PET-OMat-S (machine-learned potential) predicts that Co2W (Immm) (remark: without LO-TO splitting) has a maximum zone-center phonon frequency (no LO-TO splitting) of 230 1/cm.
PBEsol predicts that HP-clinoenstatite MgO3Si has a softest optical mode frequency at q = 0 (negative if unstable) of 160.4 1/cm.
PBEsol predicts that P3Sb (R32) (on the lattice of AsP3) has a near-Fermi-level density of states (DOS, window half-width ≈ 0.2 eV) of 0.447 states/eV per atom and a mean Fermi speed of 5.970 10⁵ m/s.
HSE06 gives AlIn2N3 (Fmm2) a computed minimum direct energy gap of 2.636 eV.
PET-OMat-S (machine-learned potential) predicts that Ba2Ga2SrZn2 (R-3m) has a volume per atom of 34.7 Å³ per atom.
PBEsol predicts that GeSi4C4Sn (I-4) (+0.75% uniaxial strain along [001]) has a computed bandgap of 0.96 eV.
PBEsol gives Mg5Se2Te3 (I-4m2) (+0.8% uniaxial strain along [001]) a softest optical mode frequency at q = 0 (negative if unstable) of 37.55 1/cm, an ε∞ (isotropic average) of 5.359, a mean long-wavelength refractive index of 2.315 and a linear birefringence (e-ray index minus o-ray index) of 0.006.
PBEsol gives AlC2Hf2Zr3 (P3m1) a stiffness matrix element C33 of 232.7 GPa, a stiffness matrix element C44 of 68.85 GPa, a VRH Poisson's ratio of 0.244, an aggregate compressional wave velocity VP of 5.410 km/s, a vt (polycrystal) of 3.146 km/s and a θD^el of 402.2 K.